DFT results

Within r²SCAN+rVV10, a slab model of the tetragonal ZrO2 (112) surface (P42/nmc, free-standing, 8 cation layers) (indexed with a = 3.6 Å, b = 3.6 Å, c = 5.2 Å, 1 × (O → 2 F) per 37 Å² surface cell on each side) (remark: not checked against measurements; it may have no barrier to the lower form; only metastable; the k-mesh can miss a band edge) is found to have an electron affinity from the bulk CBM, averaged over both surfaces of 4.21 eV. a free-standing (011) slab of monoclinic (P21/c) HfO2 with 8 cation layers (under -3% biaxial strain, clean surfaces) was studied in one-shot HSE06 on r²SCAN+rVV10 orbitals and geometries (remark: not checked against measurements; the k-mesh can miss a band edge), where its electron affinity from the bulk CBM, averaged over both surfaces equals 2.38 eV. a slab model of the tetragonal Hf0.5Zr0.5O2 (001) surface (P42/nmc, free-standing, 6 cation layers) (indices in the a, b, c = 3.6, 3.6, 5.2 Å setting, Hf/Zr alternating plane by plane, after adsorption of 2 H2O per side per 26 Å² cell) was studied in one-shot HSE06 on r²SCAN+rVV10 orbitals and geometries (remark: not checked against measurements; it may have no barrier to the lower form; sensitive to the arrangement of H; only metastable; the k-mesh can miss a band edge), where its electron affinity from the bulk CBM, averaged over both surfaces equals 1.28 eV. Within one-shot HSE06 on r²SCAN+rVV10 orbitals and geometries, a free-standing brookite TiO2(001) slab with 6 cation layers (orientation given for a 9.2 × 5.4 × 5.1 Å bulk cell, each surface carrying 5 adsorbed H2O per 50 Å²) (remark: not checked against measurements; some molecules are loosely bound and turn easily; sensitive to the arrangement of H; one-shot gaps come out too wide in this compound; the k-mesh can miss a band edge) is found to have a bulk-based electron affinity of the surface with the higher vacuum level of 3.17 eV and a depth of the bulk conduction band minimum below vacuum on the lower-vacuum-level side of 2.43 eV. a free-standing (101)-cut membrane of rutile-structured GeO2 (P42/mnm) comprising 6 cationic layers (before adsorption) was studied in r²SCAN+rVV10 (remark: not checked against measurements; the k-mesh can miss a band edge), where its electron affinity from the bulk CBM, averaged over both surfaces equals 5.29 eV. Within r²SCAN+rVV10, a free-standing (11-20) film of 10 cation layers cut from wurtzite (P63mc) GaN (bare) (remark: not checked against measurements; the k-mesh can miss a band edge) is found to have an electron affinity from the bulk CBM, averaged over both surfaces of 3.79 eV.